SrAg$_2$MgF$_6$ (#14) | r2SCAN meta-GGA | effective mass of electrons along the crystallographic b axis 0.51 m_e | electron effective mass m$_e$* at 13° from a 0.52 m_e | conduction-band effective mass at 13° from the normal to the (001) plane 0.54 m_e
MgCr$_3$(SO$_4$)$_6$ (#146) | r2SCAN+U | electron eff. mass (ab plane) 18 m_e | conduction-band effective mass along c 9.9 m_e
C$_{17}$H$_{12}$O$_5$ (#4) | r2SCAN+rVV10 | electron mass 10° off the [10$\bar{1}$] direction 6.9 m_e | effective mass of electrons along the crystallographic b axis 11 m_e | conduction-band effective mass 21° off the bc-plane normal 16 m_e
Na$_5$Bi(P$_2$O$_7$)$_2$ (#2) | r2SCAN meta-GGA | electron mass 7° off the [101] direction 1.1 m_e | electron mass 10° off the [10$\bar{1}$] direction 1.9 m_e | electron effective mass perpendicular to the ac plane 38 m_e